Computed values

When β-Ga2O3 (space group C2/m) doped with 1.6×10²¹ cm⁻³ As (4.17% substitution on the Ga sublattice) (periodically repeated neutral dopants, site with 6 O neighbors and point symmetry m, r2SCAN lattice constants of the pristine host, no SOC) is calculated with LAK on r2SCAN geometries (remark: not checked against measurements; another form is close in energy, and other methods may prefer it), the CB group velocity divided by that of the pristine host, corrected for supercell folding and taken at the level one electron per impurity atom would reach is 0.95, the spectral weight of the unfolded conduction band at the level corresponding to one electron per dopant is 88 %, the proportion of conduction-band wavefunction weight on As sites at E_F assuming one electron per dopant is 2.0 % and the contribution of the replaced host atom to the conduction band before doping, at the Fermi level for one electron per dopant is 2.1 %. When H2 adsorbed on monolayer WS2 (freestanding) (not dissociated, surface concentration 0.72E14 cm-2) is calculated with RPBE-D3//r2SCAN+rVV10 (remark: not checked against measurements), the adsorption energy, defined as E(adsorbate/surface) − E(surface) − E(free adsorbate) is -0.06 eV. We ran PBEsol ΔSCF on r2SCAN+rVV10 geometries on a Cl atom (bonded to Ge of the surface; accepting an H bond from O) of reacted ZrCl4 (split into Cl3HOZr (with OH from the slab, on O) and Cl (on Ge)) on Ge(100)-(2×1), with one OH and one H on each dimer, and every OH on the same side of the row (coverage 0.78 per nm²) (remark: its lab check passed, but had no case like this; other products may be lower) and found that its Cl 2p3/2 BE (vs. E_vac of the adsorbate-free surface, one-point calibration to experiment) is 203.40 eV. When Cl-substituted cubic ZnS (F-43m) ([Cl] = 1.6×10²¹ cm⁻³, 6.25% of S sites) (periodically doped with neutral impurities, r2SCAN cell parameters from before doping) is calculated with DFT (r2SCAN) (remark: the same calculation in HSE06 missed its lab check), the change in optical m* on switching on spin-orbit coupling for the pristine host in the rigid-band approximation (RBA) at the same n-type carrier density is 0.0 %. When InAlP2 (P-4m2) with Be on 3.12% of the In sites (3.4×10²⁰ cm⁻³) (ordered alloy, periodic array of neutral dopants, at the undoped r2SCAN lattice, no spin-orbit coupling) is calculated with DFT (r2SCAN) (remark: the same calculation in HSE06 missed its lab check), the computed energy gap change of the dopant-free host with an equal number of holes in a homogeneous neutralizing background is 0.014 eV, the hole optical mass in the jellium-doped pure host at equal carrier density is 0.590 mₑ and the unscreened plasma energy of the undoped host at the same hole concentration with a jellium background is 0.892 eV. When Au on Si's site next to In on Si's site in diamond cubic Si (Fd-3m) (charge -1, spin 1/2, about Cs symmetry, nucleus: Au with 3 Si at 2.35 to 2.39 Å and 1 In at 2.74 Å, part of the defect, 2.38 Å from the atom with the most spin) is calculated with hybrid DFT (HSE06) (remark: transition-metal guests' couplings missed their lab check; the orbital term is left out, and may be large), the ¹⁹⁷Au isotropic hyperfine coupling constant is -37.3 MHz and the ¹⁹⁷Au anisotropic hyperfine coupling b (A_∥ = a + 2b) is 19.2 MHz. When an In atom (bonded to 5 O; 2.97 Å from the defect) at interstitial H (charge -1; as a hydroxyl; nearest metals Ga at 2.4 Å, Ga at 2.7 Å, In at 2.8 Å, In at 3.0 Å and Ga at 3.1 Å) in amorphous In-Ga-Zn-O (In:Ga:Zn = 1:4:1) is calculated with DFT (r2SCAN) (remark: not checked against measurements; a learned potential made the glass; metals trap two of the electrons, and in HSE06 such forms are almost never as stable as charge +1; without the cell's charged background, about 0.2 eV higher per unit of positive charge; with the core hole its sign may differ), the initial-state contribution to the In 1s binding energy shift from the average over In atoms in the defect-free film is -0.41 eV and the change in the atom's initial-state In 1s binding energy on introducing the defect is -0.05 eV. We ran RPBE on r2SCAN geometries on Hf on the Zr site in zirconium carbide (Fm-3m) (chemical potentials bounded by the elemental phases or spontaneous vacancy formation, competing compounds not considered) (remark: not checked against measurements) and found that its solution energy of Hf under Zr-rich conditions, relative to bulk Hf is -1.06 eV and its solution energy of Hf under C-rich conditions, relative to bulk Hf is -1.93 eV. When a free-standing 3.01 nm thick (0001) film of titanium (P63/mmc) (13-layer slab) is calculated with DFT (r2SCAN) (remark: magnetic here, unlike the bulk, perhaps spuriously; functionals differ widely on its moments), the electronic density of states at the Fermi energy, N(E_F) is 0.798 states/(eV atom). When transition state 2 of the aqueous Si(OH)3-NH2 + H3PO4 reaction (Si-N cleavage, silicon nitride cluster model) (no further explicit waters, etchant at 1 mol/L, associative path; at this point: Si-N breaks) is calculated with ωB97M-V/SMD//B3LYP-D4, the Si-N Wiberg bond order (bond to the leaving group) is 0.06, the charge of the central Si in Knizia's intrinsic atomic orbital scheme is 1.95 e and the IAO partial charge of the leaving nitrogen atom is -0.87 e. When the reaction Ni(CH2CHCH2)2* → Ni(CH2CHCH2)(CH2CHCH)* + H* on Ni/Si-terminated NiSi(010) (axes b < a < c) is calculated with harmonic transition-state theory on rev-vdW-DF2 (remark: this method missed its lab check on barriers), the log10 k_f(200 °C) in s⁻¹ is 3.7, the log10 k_f(300 °C) in s⁻¹ is 5.4, the log10 k_f(400 °C) in s⁻¹ is 6.7, the common logarithm of the rate constant of the back reaction in s⁻¹ per site, at 300 °C and unit coverages is 3.9 and the log10 of the reactive sticking probability at 300 °C is 0.0. When the band of the antisymmetric Mo-C stretch of C bonded to Mo and O (3 modes per cell) at the reacting site after the step Mo(CO)6 → Mo(CO)5* + CO on (0001) surface of β-Si3N4 bearing 6.0 NH2 and 6.0 NH per square nanometer (simulation cell of 1.5 nm²) is calculated with r2SCAN+rVV10 (remark: such values missed their lab check in r2SCAN+rVV10; the product may have lower forms; less sure, as it couples to atoms that were held), the harmonic wave number of the lowest-energy mode in the band is 382 cm⁻¹ and the upper end of the band's harmonic frequency range is 417 cm⁻¹. We ran r2SCAN ΔSCF on r2SCAN+rVV10 geometries on a C atom (in C4H10AlO; bonded to H, O and 2 C) of the adsorbed product of the step O-H* + AlMe2(OiPr) → O-AlMe(OiPr)* + CH4 on amorphous Ta2O5 with 4.7 OH per nm² (coverage 0.79 per nm²) (remark: not checked against measurements; one small patch, and a learned potential made the glass; the surface is metastable, as it has a lower form; the product may have lower forms) and found that its chemical shift of the C 1s binding energy against C with H, O and 2 C neighbours in a free dimethylaluminium isopropoxide (DMAI) molecule is -1.09 eV, its initial-state part of the C 1s shift (relative to C bonded to H, O and 2 C in gaseous AlMe2(OiPr)) is -0.23 eV and its screening contribution to the C 1s CLS vs. C bonded to H, O and 2 C in gas-phase Me2AlOiPr is -0.86 eV. When the gas-phase addition Mo((CH3)3CN)2(N(CH3)2)2 + SiH4 → MoH(SiH3NC(CH3)3)((CH3)3CN)(N(CH3)2)2 is calculated with PW6B95-D3(BJ)//ωB97X-D3(BJ) (remark: not checked against measurements), the Δ_rH(298 K) is -7.3 kJ mol⁻¹. We ran rev-vdW-DF2 on atomic H adsorbed on Ru(0001) precovered with 9.8 H per nm² (1.02 nm² cell) and found that its shortest adsorbate-to-substrate H–Ru bond distance is 1.87 Å. When an isolated Ir atom adsorbed on the basal plane of single-layer 1T-SnS2 is calculated with r2SCAN+rVV10, the distance to the closest S atom at the energetically most favorable site is 2.25 Å, the perpendicular height over the clean surface's highest atom, in the most favorable site is 0.09 Å, the net atomic charge from Bader analysis at the most stable site is 0.07 e and the unsigned Hirshfeld spin moment of the adatom in its ground-state adsorption site is 0.44 Bohr magnetons. We ran LDA on r2SCAN+rVV10 geometries on the Pt(111)/w-AlN(0001)/Pt(111) capacitor in short circuit (8 cation planes thick, fcc Pt strained to fit the film, abrupt single-domain model, with 1/3 N removed for each outermost cation at its top interface, polarized away from the top interface) (remark: not checked against measurements; an electrode reconstructed; an electrode reconstructed in the reference capacitor) and found that its Φ_n(top interface) − Φ_n(stoichiometric top interface) is -0.56 eV. When gaseous W(PF3) (name: (trifluorophosphine)tungsten) is calculated with binary-encounter-Bethe (BEB) theory on G0W0 levels//ωB97X-D3(BJ) (remark: not checked against measurements; a ground state's spin is unsure), the k_iz (Maxwellian, T_e = 2 eV) is 1.6e-15 m³/s, the k_iz (Maxwellian, T_e = 3 eV) is 7.6e-15 m³/s, the k_iz (Maxwellian, T_e = 5 eV) is 3.2e-14 m³/s and the k_iz (Maxwellian, T_e = 10 eV) is 1.2e-13 m³/s. When near-interfacial oxygen vacancy in the HfO2/GaN(0001) system (0.8 Å into the amorphous HfO2 from interface 1, the Ga face, (0001), of GaN against HfO2, at a site bonded to 1 Ga + 2 Hf, Fermi level at the VBM of GaN, against O2 molecules) is calculated with hybrid DFT (HSE06) (remark: one site in one model; includes a wider rearrangement of the stack; not converged with the cell's size; not checked against measurements), the E_form(q = +1) is 2.82 eV and the E_form(q = 0) is 4.84 eV. When Al substituting for Co at the Σ9 (221)[1-10] symmetric tilt grain boundary of fluorite CoSi2 (solute coverage of 2.36 nm⁻²) is calculated with PBEsol + Landauer transport (remark: the same calculation in r2SCAN missed its lab check on pure metals' clean boundaries; may not be converged), the impurity-induced excess boundary resistance (resistance × area) is 0.030 fΩ m², the AR is 1.93 fΩ m², the average reflection probability R is 61.2 % and the specific Landauer conductance (per unit area) is 0.3179 ×10¹⁵ S/m². We ran LC-ωPBE-D3(BJ)/SMD//B3LYP-D4 on the aqueous oxidation of the Ge-Ge bond of GeH2(OH)-GeH3 (a cluster model of germanium) by ClO⁻ (3 further explicit waters, etchant at 1 mol/L, multistep oxidation) (remark: this method missed its lab check; no saddle was found, so a constrained structure stands in for it; in ωB97M-V/SMD it lies below a neighboring minimum, so is no barrier from that side) and found that its Gibbs energy of activation Δ‡G for TS1 measured from the isolated reactants (formation of the Ge-O bond, 25 °C) is 32.2 kJ mol⁻¹. When interstitial Mg in zinc-blende GaSb (F-43m) (charge +2, no free-carrier scattering) is calculated with PBEsol (partly with r2SCAN force constants) + T-matrix and Boltzmann transport (remark: the same calculation in r2SCAN missed its lab check on dopants that give free carriers; the defect's scattering is probably a little low; the host's gap nearly or wholly closes in this functional), the κ_lat(300 K) at a defect concentration of 1×10¹⁷ cm⁻³ is 29.9 W m⁻¹ K⁻¹, the lattice thermal conductivity (LTC) with 1 × 10^18 defects/cm^3 at T = 300 K is 29.8 W m⁻¹ K⁻¹, the κ_lat(300 K) at a defect concentration of 1×10¹⁹ cm⁻³ is 28.9 W m⁻¹ K⁻¹, the κ_latt(300 K) at a defect concentration of 1×10²⁰ cm⁻³ is 23.3 W m⁻¹ K⁻¹ and the κ_lat(300 K) at a defect concentration of 1×10²¹ cm⁻³ is 12.8 W m⁻¹ K⁻¹. When gaseous CoH(CO)4 (name: tetracarbonylhydridocobalt) is calculated with G0W0@ωB97X-D3(BJ)//ωB97X-D3(BJ) (remark: not checked against measurements), the binding energy of occupied level 1, counted from the highest, with levels of like energy grouped is 8.6 eV, the binding energy of occupied level 2, counted from the highest, with levels of like energy grouped is 10.0 eV, the binding energy of occupied level 3, counted from the highest, with levels of like energy grouped is 11.5 eV, the binding energy of occupied level 4, counted from the highest, with levels of like energy grouped is 15.2 eV, the binding energy of occupied level 5, counted from the highest, with levels of like energy grouped is 15.2 eV and the binding energy of occupied level 6, counted from the highest, with levels of like energy grouped is 16.1 eV. We ran PBEsol ΔSCF on r2SCAN+rVV10 geometries on a surface Ti atom (bonded to 5 N, and to C of the adsorbate; 0.1 Å below the adsorbate-free surface's top heavy atom) beside the adsorbed product of the step W(CO)6 → W(CO)5* + CO* on TiN(100) (clean surface) (coverage 0.86 × 10¹⁴ cm⁻²) (remark: its lab check passed, but had no case like this; the program warned about the relaxation's electronic state; the product may have lower forms) and found that its Ti 2p3/2 chemical shift referenced to the substrate's own Ti 2p3/2 line is -0.09 eV. When Mg,Nb-codoped polar orthorhombic Hf0.5Zr0.5O2 (Pca2₁) with 6.25% Mg and 12.5% Nb on the cation sites (zero stress, single Hf13Zr13Nb4Mg2O64 SQS, homogeneous polarization switching via the tetragonal phase) is calculated with HSE06 on r2SCAN+rVV10 geometries (remark: not checked against measurements; the tetragonal structure is distorted), the polarization switching barrier is 42.2 meV per formula unit. We ran r2SCAN+rVV10 on the removal of one surface atom as NH3(g) on non-crystalline Si2N2O with surface densities of 1.7 NH2, 3.4 OH and 3.4 NH per nm², after adsorbing 0.8 HF per nm² (cell area 1.18 nm²) (remark: not checked against measurements; a rebuilt layer, which a real surface needn't reach; an upper bound; one patch of a glass that a learned potential made; the starting surface has a lower form) and found that its energy required for removal at the least strongly held site found, any ligands being taken from the surface is 4.52 eV. We ran harmonic transition-state theory on rev-vdW-DF2 on breakdown of CH3C(C)CH already adsorbed on Al/Co-terminated CoAl(110) into CH3CCH* and adsorbed C (remark: this method missed its lab check on barriers) and found that its common logarithm of the rate constant of the back reaction in s⁻¹ per site, at 300 °C and unit coverages is 1.1. We ran B3LYP-D4/C-PCM on the intermediate in the aqueous cleavage of the Si-Si bond of Si(SiH3)2F-SiH3 (a cluster model of silicon) by HF2⁻ with NH4⁺ (3 further explicit waters, etchant at 1 mol/L, its parts already together, associative path; at this point: adduct) and found that its r(Si–Si_leaving) is 2.342 Å. When an O atom (bonded to 1 Ga and 2 Zn at 1.79 to 1.93 Å) in amorphous In-Ga-Zn-O (In:Ga:Zn = 1:3:6) (pristine, quenched model 5) is calculated with HSE06 on r2SCAN geometries (remark: such values missed their lab check; a learned potential made the glass), the ¹⁷O quadrupole coupling C_Q (eQV_zz/h) is 5.47 MHz. We ran HISS on oxygen vacancy near the interface of germanium (001) with HfO2 (0.4 Å into the amorphous HfO2 from interface 1, the upper (001) face of Ge against HfO2, at a site bonded to 2 Ge + 1 Hf) (remark: one site in one model; a nearby site is lower; a lower state of another sort isn't counted; includes a wider rearrangement of the stack; the carrier is trapped on other atoms nearby; a lower structure may be missing; a broken-symmetry spin state; the same calculation in HSE06 missed its lab check) and found that its effective Hubbard correlation energy U of the defect at charge +1 is -0.40 eV. When Al(C2H5)3Cl* dissociation to Al(C2H5)2Cl* + C2H5* on Ni2Al3(10-11)-Al is calculated with rev-vdW-DF2, the Al-C bond length in the transition state (breaking bond) is 3.24 Å, the imaginary frequency of the transition state (magnitude, rigid slab) is 62 cm⁻¹, the net QTAIM charge on the adsorbate in the transition state is -0.99 e and the E_ZPE(TS) − E_ZPE(IS) is -0.02 eV. When o-HfO2 (Pca2₁, polar) with 1.56% of O sites vacant and uncompensated ((001)-oriented film under 0% in-plane biaxial strain, Hf32O63 cell, homogeneous switching through the tetragonal structure) is calculated with HSE06 on r2SCAN+rVV10 geometries, the computed VBM–CBM gap (at the transition state) is 2.67 eV.